## NbTaCr2C4 (Imma), Imma-ordered, unlike-pair fraction 46%
HISS results
electronic density of states near the Fermi level (within about 0.4 eV): 0.146 states/eV per atom
near-EF spin polarization: 15.55 %
maximum spin magnetic moment on a single atom: 2.615 Bohr magnetons

## Ni3CuAg6Ru6 (Fmm2)
LDA results
electronic density of states near the Fermi level (within about 0.4 eV): 1.053 states/eV per atom

## Sn9Si7 (P3m1), at 4 GPa
HSEsol results
electronic density of states near the Fermi level (within about 0.4 eV): 0.108 states/eV per atom

## D024 TiPt3 (P63/mmc), +1% biaxial strain in the (10-10) plane
PBEsol results
electronic density of states near the Fermi level (within about 0.4 eV): 0.552 states/eV per atom
strain energy: 4.016 meV atom⁻¹
avg. in-plane stress (+ = tension): 4.493 GPa

## Pd6RhV (P4/mmm)
HSE12 results
remark: doubtful: the run may have ended in a false, metastable or unconverged electronic or spin state
electronic density of states near the Fermi level (within about 0.4 eV): 0.514 states/eV per atom
near-EF spin polarization: -8.28 %

## Ni2LuGe2 (I4/mmm), in the unit cell of UNi2Ge2
PBEsol results
electronic density of states near the Fermi level (within about 0.4 eV): 0.652 states/eV per atom

## MgCo2AsP (Fmm2), I4mm order
HSE06 results
electronic density of states near the Fermi level (within about 0.4 eV): 0.410 states/eV per atom

## Si3C2Ge (Cm), (001) biaxial strain, ε = +1.5%
LDA results
electronic density of states near the Fermi level (within about 0.4 eV): 0.137 states/eV per atom
strain energy: 5.016 meV atom⁻¹
avg. in-plane stress (+ = tension): 4.038 GPa

## Ni4SrO8 (R-3m)
r2SCAN results
electronic density of states near the Fermi level (within about 0.4 eV): 0.385 states/eV per atom
near-EF spin polarization: 14.99 %
maximum spin magnetic moment on a single atom: 1.620 Bohr magnetons

## GaCuO2 (Fdd2)
PBEsol results
remark: doubtful: the average over energy may be far from the value at the Fermi level itself, and can even change the other way
electronic density of states near the Fermi level (within about 0.4 eV): 0.691 states/eV per atom

## L12 Pd3Cr, (001) biaxial strain, ε = +0.8%
HSE06 results
electronic density of states near the Fermi level (within about 0.4 eV): 0.692 states/eV per atom
near-EF spin polarization: -20.00 %
maximum spin magnetic moment on a single atom: 3.877 Bohr magnetons

## RuTiZrPb3O9 (Amm2), +2.4% biaxial strain in (100), no Poisson relaxation
WC results
electronic density of states near the Fermi level (within about 0.4 eV): 0.214 states/eV per atom
near-EF spin polarization: -40.76 %
maximum spin magnetic moment on a single atom: 1.234 Bohr magnetons